crystal	functional	calculated Eg (incl. any SOC shift) − STH level depth [eV]
calcite-type CdCO3	derived from HSE06, and from the study of self-trapping (r2SCAN+rVV10, with the carrier's self-interaction removed), with any spin-orbit correction	3.59